r2SCAN+rVV10 gives MoAs (space group I4$_{1}$md, no. 109) a ΔE$_{f}$ of -0.26 eV/atom.